DFT results

Task: estimate the r²SCAN result for CuPt3O6 (space group #65).
Answer: volume per atom 11.2 Å³ per atom

Task: estimate the r²SCAN result for Cu2NiGeS4 (space group C2).
Answer: volume per atom 17.9 Å³ per atom

Q: What does r2SCAN+U give for Ag3Cu2PuO6 (space group C2/m)?
A: The volume per atom is 13.7 Å³ per atom.

Task: estimate the r2SCAN+rVV10 result for CsAuUS3 (space group #63).
Answer: volume per atom 27.0 Å³ per atom

Q: What does r2SCAN+U give for Ca2MnRuO6 (space group #12)?
A: The volume per atom is 11.3 Å³ per atom.

Task: estimate the r2SCAN+rVV10 result for BaAg3Se3 (space group #176).
Answer: volume per atom 28.8 Å³ per atom

Task: estimate the r2SCAN+rVV10 result for Cs2KCu2Cl6 (space group #12).
Answer: volume per atom 31.1 Å³ per atom

Task: estimate the r2SCAN+rVV10 result for CsRb2RuCl6 (space group R-3m).
Answer: volume per atom 34.9 Å³ per atom

Task: estimate the r²SCAN result for CaTi2Ga4 (space group #139).
Answer: volume per atom 17.9 Å³ per atom

Q: What does r²SCAN give for PaNpZr2N4 (space group #10)?
A: The volume per atom is 13.5 Å³ per atom.

Q: What does r²SCAN give for La3Pt2Sn4 (space group #12)?
A: The volume per atom is 26.5 Å³ per atom.

Q: What does r²SCAN give for Ta2MnNi9 (space group P4/mmm)?
A: The volume per atom is 11.8 Å³ per atom.